Formula & Case & Theory & Remark & log10 of the probability of reaction per impinging gas molecule at 300 °C, provided the layer does not block it \\
\hline
reaction Mo(CH2CHCH2)Cp(CO)2* → Mo(CH2CHCH2)Cp(CO)* + CO* on Mo(110) precovered with 1.7 CH2CHCH2 per nm² & lateral cell area: 1.75 nm² & harmonic transition-state theory on rev-vdW-DF2 & this method missed its lab check on clean surfaces' barriers; may be too fast, as any rise to the separated fragments isn't counted & 0.0 \\
the reaction HCOOH* → HCO* + OH* on Ru(0001) precovered with 1.9 (Cp) per nm² & 1.59 nm² cell & harmonic transition-state theory on RPBE//rev-vdW-DF2 & any barrier to entering the layer is left out; may be too fast, as any rise to the separated fragments isn't counted; a reactant or product has no intact minimum & -9.0 \\
the reaction O2* → 2 O* on Rh(111) precovered with 1.3 (Cp) per nm² & 1.57 nm² cell & harmonic transition-state theory on rev-vdW-DF2 & this method missed its lab check on clean surfaces' barriers; any barrier to entering the layer is left out & 0.0 \\